Computed values

Crystal, Case, Method, Remark, Initial-state In 1s binding-energy shift (relative to its element's mean in the defect-free film) [eV], Initial-state In 1s binding-energy shift (relative to the same atom without the defect) [eV]
amorphous In-Zn oxide (In:Zn = 2:1), "In atom (bonded to 5 O; to 6 O without the defect; 2.36 Å from the defect) at an O vacancy (charge 0; the missing O was bonded to 3 In; nearest metals In at 1.6 Å, In at 2.0 Å, In at 2.4 Å, Zn at 3.1 Å and In at 3.5 Å)", r2SCAN, not checked against measurements; a learned potential made the glass; with the core hole its sign may differ, 0.15, 0.37
amorphous In-Ga oxide (In:Ga = 1:5), "In atom (bonded to 6 O; 4.00 Å from the defect) at an O vacancy holding one H (charge +1; as H on metal; the missing O was bonded to 1 In and 2 Ga; nearest metals Ga at 2.0 Å, In at 2.1 Å, Ga at 3.0 Å, Ga at 3.1 Å and Ga at 3.6 Å)", r2SCAN, "not checked against measurements; a learned potential made the glass; without the cell's charged background, about 0.2 eV higher per unit of positive charge; with the core hole its sign may differ", 0.18, -0.08